First-principles data

* cubic CuI(111)A/rhombohedral Zn$_2$SiO$_4$(21$\bar{3}$1) heterointerface: r2SCAN+rVV10 with HSE06 band edges valence offset (film less substrate) 2.70 eV, conduction offset (film less substrate) 0.402 eV
* rhombohedral NaHoS$_2$(0001)/rhombohedral CrGeTe$_3$(0001) heterointerface: r2SCAN+rVV10 with HSE06 band edges (remark: 4f levels left out) valence offset (film less substrate) 0.189 eV, conduction offset (film less substrate) 2.64 eV
* tetragonal ZrO$_2$(101)/orthorhombic CaSc$_2$O$_4$(100) heterointerface: r2SCAN+rVV10 with HSE06 band edges valence offset (film less substrate) -1.15 eV, conduction offset (film less substrate) -0.650 eV
* P-3m1 BaMg2Bi2(10-11) on I-42d CuGaS2(101): r2SCAN+rVV10 with HSE06 band edges valence offset (film less substrate) 1.60 eV, conduction offset (film less substrate) -0.00958 eV